According to HSE06, the (112̄0) face of trigonal Cd₂HgSSe₂ [#156] (6.4 Å film) has a calculated E_g^dir of 2.069 eV.

At the HSE06 level, the (112̄0) face of rhombohedral CaLaAsSe [#160] (10.7 Å film) shows a calculated E_g^dir of 1.174 eV.